DFT results

[r²SCAN] ScCo2Al (P4/mmm) (remark: The state that began with all its spins parallel has moments of quite other sizes, and lies 21 meV per spin above this order in r2SCAN, which is far less than in the model. So its spins don't follow the model, and none of these values can be relied on): total magnon bandwidth W_mag = 801 meV, spin-wave velocity along the fastest direction = 190 km s⁻¹, minimum spin-wave velocity = 120 km s⁻¹
[r²SCAN] AgCrOF4 (P-1): total magnon bandwidth W_mag = 478 meV, Dsw = 1000 meV Å², micromagnetic exchange constant = 4.5 pJ/m
[r²SCAN] Ti5Fe4Ga (P4/mmm): total magnon bandwidth W_mag = 638 meV